Simulation summary

When Al5Pd6 (space group Immm, #71) is calculated with PET-OMat-S (machine-learned potential), the Hill-averaged shear modulus GH is 35.65 GPa, the VRH-averaged elastic modulus E is 98.20 GPa, the Poisson's ratio (Voigt–Reuss–Hill average) is 0.377, the longitudinal wave speed cL in a polycrystal is 4.857 km/s, the transverse sound velocity vt of the polycrystalline aggregate is 2.155 km/s and the ΘD (elastic) is 292.2 K.
We ran HSE on a neutral Y vacancy (next to 2 Bi, 6 Mg and 6 Y) in Mg5Y6Bi (space group Immm) (24-atom cell) and found that its DOS near EF (about ±0.4 eV) is 0.679 states/eV per atom.
We ran GGA-PBEsol on Ni3Co4Ru (space group Pmm2, #25) and found that its mean atomic volume is 11 Å^3/atom.
We ran GGA-PBEsol on YCuOSe (space group P4/nmm) and found that its harmonic mean of the directional hole effective masses is 0.526 m₀, its Hill-averaged shear modulus GH is 41.54 GPa, its VRH-averaged elastic modulus E is 108.5 GPa, its elastic stiffness c11 is 191.5 GPa and its elastic stiffness c12 is 56.99 GPa.
We ran HSE on a (110) slab of Mn2NbHf (space group Fm-3m, #225) (8.7 Å slab) (remark: doubtful) and found that its workfunction is 4.3 eV.
We ran LDA on Pb substituting for Na in Cs3Na3As2 (space group R-3m) (1 in 12) (remark: doubtful: the moment doesn't fit the electron count, so bands are partly filled on this k-mesh) and found that its calculated ε(lowest unoccupied) − ε(highest occupied) is 0.000 eV.
We ran GGA-PBEsol on a v_In^{0} center (next to 10 Hf and 2 In) in In3Hf5 (space group Cmmm, #65) (32-atom simulation cell, Hf-rich chemical potentials) and found that its defect formation enthalpy ΔHf is 2.5 eV.
We ran r²SCAN+rVV10 on an In_Ga center in GaCdNO (space group Pca2_1, #29) (1 of 8 replaced) and found that its substitution energy E_sub is 1.4 eV.